Computed values

DFT-PBEsol predicts that the asymmetric 45.0° grain boundary (4 -4 1)/(-1 -14 10) (Σ99) in fcc Rh (remark: not checked against measurements) has a grain boundary energy of 1.84 J/m².

r2SCAN+rVV10 gives a shorted capacitor of tetragonal (P4mm) PbTiO3 (001) between Pt(001) electrodes (17 cation planes thick, ending in PbO, fcc Pt strained to fit the film, abrupt single-domain model, with La in place of all the outermost cations at its top interface, polarized toward the top interface) (remark: not checked against measurements; carriers spilled into the film in r2SCAN+rVV10, so barriers and fields reflect a pinned band edge, not the interface) an out-of-plane zero-field polarization of the structure in the film's middle of 58.5 μC/cm² and an electric displacement field in the film's middle of 55.7 μC/cm².

optB86b-vdW predicts that a vdW stack of 5 MoS2 monolayers ordered AbA/BcB/AbA/BcB/AbA from the bottom up (stacking written from the bottom layer up, anion sites capitalized) (remark: not checked against measurements) has a spacing between the facing atomic planes of layers 1 and 2 (from the bottom) of 3.034 Å, a spacing between the facing atomic planes of layers 2 and 3 (from the bottom) of 3.034 Å, a spacing between the facing atomic planes of layers 3 and 4 (from the bottom) of 3.034 Å and a spacing between the facing atomic planes of layers 4 and 5 (from the bottom) of 3.034 Å.

rev-vdW-DF2 gives IrCp(CO)2 adsorbed on Ir(211) (remark: this method missed its lab check on binding energies; a pose with a barely broken bond is lower; some starts fell apart, so it may be short-lived) a harmonic free energy of adsorption at 10 Pa (200 °C) of -3.45 eV, a harmonic free energy of adsorption at 10 Pa (300 °C) of -3.14 eV and a harmonic free energy of adsorption at 10 Pa (400 °C) of -2.83 eV.

DFT-HSE06 predicts that a Ge atom occupying a Si lattice site complexed with a P atom occupying a Si lattice site (Ge_Si–P_Si) in quartz (SiO2) (P3221) (charge 0, spin 1/2, about C1 symmetry, nucleus: O with 1 Si at 1.61 Å and 1 Ge at 1.83 Å, 1.83 Å from the atom with the most spin) (remark: this charge is never the stable one; the sign means little, as η is near 1) has a quadrupole coupling eQVzz/h of ¹⁷O of -4.37 MHz and a field-gradient asymmetry η of 0.99.

r2SCAN+rVV10 gives Mo(110) with Ru on 1/4 of the lattice sites of the first layer (remark: the added element's arrangement is assumed) a d-band centre of top-layer Mo relative to the Fermi level of -0.28 eV and a d-band centre of top-layer Ru relative to the Fermi level of -1.50 eV.

DFT-PBEsol predicts that the F-for-O substitution in a metal-insulator-metal structure (W(001) electrodes, orthorhombic Hf0.5Zr0.5O2) (distance to the outermost electrode plane 2.2 Å, interface 2, neighbours: 1 W, 2 Zr, sheet density 7.5×10¹³ cm⁻²) (remark: one site in one model; includes a wider rearrangement of the stack; the oxide holds a little charge at the Fermi level; only its sign was checked against measurements) has a shift of the electron barrier (positive if the effective work function rises) of 0.00 eV.

r2SCAN + T-matrix and Boltzmann transport gives a P atom occupying a N lattice site (P_N) in wurtzite AlN (P63mc) (net charge +1, 1 unpaired e⁻, 1E20 defects/cc, temperature 300 K, relaxation-time approx., free-carrier scattering omitted) (remark: this method missed its lab check on dopants that give free carriers; the defect's scattering is probably a little low; leaves out scattering by the defect's spin or reorientation) a phonon frequency (below which 50% of the heat is carried) of 3.5 THz and a phonon mean free path (below which 50% of the heat is carried) of 150 nm.

CCSD(T)//ωB97X-D3(BJ) predicts that the process SiH2Cl2(g) + e⁻ → SiH2Cl(g) + Cl⁺(g) + 2e⁻ (remark: not checked against measurements) has a thermochemical threshold energy at 0 K of 17.61 eV.

HSE06 ΔSCF predicts that a Hf atom (bonded to 5 O at 1.94 to 2.32 Å and 1 Zr at 3.38 Å; 1.8 Å from the defect's centre; 1.5 Å into the orthorhombic Hf0.5Zr0.5O2 from the interface) at an O vacancy (charge -2; 1.8 Å into the orthorhombic Hf0.5Zr0.5O2 from the interface) in a stack of orthorhombic Hf0.5Zr0.5O2(100) slab supported on non-crystalline SiO2 (remark: atoms' shifts narrowly missed their lab check; one small model of the interface; the alloy is an ordered stand-in; the frozen core made Hf's shifts 21% too large in test molecules) has a core-level Hf 4f binding-energy shift (relative to the same atom without the defect) of -2.03 eV.

RPBE//r2SCAN+rVV10 gives the reaction Cu* + Cl* + CH3OH(g) → Cu(OCH3)* + HCl(g) at a top Cu atom (originally bonded to 4 Cl) on CuCl2 (001) (lateral cell area of 1.67 nm²) (remark: not checked against measurements; a lower magnetic state may exist; its electronic state is in doubt) a reaction energy of the ligand's uptake of 0.44 eV.

r2SCAN with a full core hole gives a hydroxyl's O at interstitial H (charge +1) in amorphous multicomponent oxide with In, Ga and Zn cations in a mole ratio of 5:1:6 (remark: such values missed their lab check; a learned potential made the glass; some sites include a lasting rearrangement of the glass) an onset of the O K-edge absorption (where the cross-section reaches 0.25 Mb, with 1 eV broadening, calibrated to ZnO's measured peak, mean over 16 sites) of 533.16 eV, an onset of the O K-edge absorption (where the cross-section reaches 0.25 Mb, with 1 eV broadening, calibrated to ZnO's measured peak, lowest of 16 sites) of 532.60 eV, an onset of the O K-edge absorption (where the cross-section reaches 0.25 Mb, with 1 eV broadening, calibrated to ZnO's measured peak, highest of 16 sites) of 533.66 eV, a scatter (1σ) of the onset of the O K-edge absorption (over 16 sites) of 0.34 eV, an onset of the O K-edge absorption (where the cross-section reaches 0.25 Mb, with 1 eV broadening, calibrated to ZnO's measured peak, mean over the 8 sites where it's bonded to 2 In and 1 Zn) of 533.08 eV and an onset of the O K-edge absorption (where the cross-section reaches 0.25 Mb, with 1 eV broadening, calibrated to ZnO's measured peak, mean over the 5 sites where it's bonded to 1 In and 2 Zn) of 533.25 eV.

PW6B95-D3(BJ)//ωB97X-D3(BJ) gives the RhCl3···HI precursor complex on the gas-phase protolysis pathway to RhCl2I + HCl (singlet spin state) (remark: not checked against measurements; a ground state's spin is unsure) an enthalpy at 298 K relative to the separated reactants of -54.0 kJ/mol.

DD-r2SCAN predicts that Pt on Si's site next to interstitial Na in diamond cubic Si (Fd-3m) (net spin 0 μB at charge +1 and 1 μB at charge 0) (remark: the spin is unsure) has a transition level above valence band (+1/0) of 0.50 eV and a transition level below conduction band (+1/0) of 0.65 eV.

r2SCAN-D4//PBE0-D3(BJ) gives the gas-phase reaction Al(N(CH3)2)Br2 → AlHBr2 + CH3NCH2 (remark: the same calculation in ωB97M-V missed its lab check on main-group barriers; the saddle lies below the separated products) an activation enthalpy at 298 K (one step) of 149.0 kJ/mol.

r2SCAN+rVV10 gives initially bare NiAl(110), after adsorbing 1.1 H per nm² (0.92 nm² cell) (remark: from a provisional projection) a mean ICOHP of the intact back bonds to Al before the modification (surface Ni bonded to 1 H of the added atoms) of -1.56 eV and a mean ICOHP of the intact back bonds to Al after the modification (surface Ni bonded to 1 H of the added atoms) of -1.42 eV.

r2SCAN on HSE06 geometries gives a Mg atom occupying a Ga lattice site complexed with a H interstitial (Mg_Ga–H_i) in β-Ga2O3 (C2/m) (charge +1, spin 1/2, on the Ga site with 6 O at a mean 2.00 Å, about C1 symmetry, nucleus: Mg with 6 O at 1.97 to 2.18 Å, part of the defect, 2.13 Å from the atom with the most spin) a quadrupole coupling eQVzz/h of ²⁵Mg of -9.59 MHz and a net spin on the atom (in its Voronoi cell) of -0.004 electrons.

a mean-field microkinetic model on optB88-vdW//rev-vdW-DF2 (worse than guessing on published processes) gives thermal ALD of RuSi using RuCl4 followed by Si3H8 on Ru/Si-terminated CsCl-type RuSi(110) (doses: 10 Pa for 2 s then 100 Pa for 10 s, with 5 s purges) (remark: this model missed its lab check; growth from the precursor alone may be false; some by-products' volatility is assumed; self-limited growth, off the film's composition; the amount may depend on the film's assumed reach) a net Ru growth per cycle (300 °C) of 13 atoms/nm² and a net Si growth per cycle (300 °C) of 20 atoms/nm².

optB88-vdW//rev-vdW-DF2 predicts that COH on N-terminated ε-TaN(10-11) (remark: the same calculation in rev-vdW-DF2 missed its lab check) has a formation energy (against CH4(g), H2O(g) and H2(g)) of 0.86 eV.

ωB97M-V/SMD//B3LYP-D4 predicts that the fourth transition state in the aqueous cleavage of the Si-N bond of Si(NH2)3-NHSi(NH2)3 (a cluster model of silicon nitride) by HF2⁻ (3 further explicit waters, etchant at 1 mol/L, associative path; at this point: Si-N breaks) has a Si-N Wiberg bond order (bond to the leaving group) of 0.20, an intrinsic atomic orbital charge on the central Si of 1.79 e and an intrinsic atomic orbital charge on the leaving N of -0.99 e.

ωB97X-D3(BJ) gives gaseous AsF2⁺ (singlet, cation of: arsenic difluoride) a Hirshfeld charge on the As atom of 1.09 e and a Hirshfeld charge on each F atom of -0.04 e.

PBE0-D3(BJ)//ωB97X-D3(BJ) predicts that the gas-phase reaction MoO2Br2 + HOSiH2OSiH2OH → MoO(OSiH2OSiH2OH)(OH)Br2 (path: proton relay through the neighboring OH; second reactant: a molecular model of a pair of neighbouring silanols; surface modeled: silica) (remark: not checked against measurements; the direct proton transfer may be lower) has an activation enthalpy at 298 K (from separated reactants, singlet path) of 29.3 kJ/mol.

RPBE//rev-vdW-DF2 gives CH2NH2 adsorbed on Si-terminated ZrSi2(021) (axes c < a < b) (remark: the same calculation in rev-vdW-DF2 missed its lab check) a formation energy (against CH4(g), NH3(g) and H2(g)) of 0.68 eV.

RPBE//r2SCAN+rVV10 predicts that the reaction Ti* + 4 F* + 4 CH4(g) → Ti vacancy + Ti(CH3)4(g) + 4 HF(g) at a top Ti atom (originally bonded to 4 O and 2 F) on fluorinated anatase TiO2(101) surface bearing 10.3 F per nm² (lateral cell area of 1.16 nm²) (remark: r2SCAN+rVV10 missed its lab check on which materials etch) has an overall reaction energy per atom removed of 10.38 eV.

binary-encounter-Bethe (BEB) theory on Hartree-Fock orbitals with an ωB97M-V threshold gives gaseous Hf(NEt2)4 (name: tetrakis(diethylamido)hafnium) (remark: not checked against measurements; Hartree-Fock's electronic state may differ from DFT's) a total electron-impact ionization cross section at 50 eV of 51.8 Å², a total electron-impact ionization cross section at 70 eV of 55.3 Å², a total electron-impact ionization cross section at 100 eV of 54.2 Å², a total electron-impact ionization cross section at 200 eV of 43.2 Å², a total electron-impact ionization cross section at 500 eV of 25.4 Å² and a total electron-impact ionization cross section at 1000 eV of 15.4 Å².

transition-state theory on optB88-vdW//r2SCAN+rVV10 predicts that the reaction O-H* + Mo(NtBu)2(NMe2)2 → O-Mo(NtBu)2(NMe2)* + HNMe2 (Mo(NtBu)2(NMe2)2 = bis(tert-butylimido)bis(dimethylamido)molybdenum) at a full inhibitor layer of aniline (bound by aniline + OH* → C6H6N* + H2O; 4.5 per nm²), less one molecule per cell, on a-Al2O3 with a surface OH coverage of 7.2 per nm² (1.11 nm² surface unit cell, gas-phase pressure of 10 Pa) (remark: not checked against measurements; crowded by its periodic images; from a constrained structure, not a true saddle; one patch of a glass that a learned potential made; the slab has a lower form; with estimated vibrations) has a log10 of the rate constant of the reaction from the adsorbed state in s⁻¹ (250 °C) of -48.9.

DFT-HSE06 gives Ta on Ge's site in GeSi3 (P-4m2) (an ordered alloy) a distance from the Ta atom to its nearest neighbour, Si (charge +1) of 2.46 Å, a displacement of the Ta atom from the lattice site (charge +1) of 0.84 Å, a distance from the Ta atom to its nearest neighbour, Si (charge 0) of 2.50 Å and a displacement of the Ta atom from the lattice site (charge 0) of 0.07 Å.

LAK on r2SCAN geometries predicts that a Ga atom (bonded to 4 O; 3.84 Å from the defect) at interstitial H (charge +1; as a hydroxyl; nearest metals Zn at 2.4 Å, In at 2.6 Å, In at 2.7 Å, In at 2.8 Å and In at 2.8 Å) in amorphous InGaZnO4 quenched at 3 K/ps (remark: such values missed their lab check; a learned potential made the glass) has a quadrupole coupling C_Q of ⁷¹Ga of -13.3 MHz.

B3LYP-D4/C-PCM gives the third intermediate in the aqueous cleavage of the Si-N bond of Si(OH)3-NH2 (a cluster model of silicon nitride) by F⁻ (3 further explicit waters, etchant at 1 mol/L, associative path; at this point: adduct) a Si-N distance (bond to the leaving group) of 2.015 Å, a Si-F distance (new bond) of 1.737 Å and an angle between the new bond and the bond to the leaving group of 172 degrees.

r2SCAN + one-dimensional multiphonon theory with HSE06 coupling gives a Mo atom occupying a Zr lattice site (Mo_Zr) in monoclinic ZrO2 (P21/c) (total spin moment of 0 μB in the +2 charge state and 1 μB in the +1 charge state) (remark: other routes probably dominate; such values missed their lab check badly, and real capture can be far faster) a direct multiphonon capture cross-section at 300 K (electron capture at charge +2) of 6.3e-21 cm².

HISS gives F on O's site in amorphous In-Zn oxide (In:Zn = 2:1) (at an O site originally bonded to Zn at 1.90 Å, In at 2.05 Å, In at 2.08 Å) (remark: a learned potential made the glass; not checked against measurements; one site in one model) a reaction energy of filling the O vacancy (negative if favourable) (from ½F2, charge 0 when empty and +1 when filled, Fermi level at the conduction band minimum) of -4.18 eV and a reaction energy of filling the O vacancy (negative if favourable) (from ½F2, charge +2 when empty and +1 when filled, Fermi level at the conduction band minimum) of -4.34 eV.

RPBE//rev-vdW-DF2 gives dissociation of adsorbed SiCl3F into SiCl3* and F* on Si-terminated CoSi2(111) an energy of the transition state relative to the gas-phase reactant of 1.73 eV.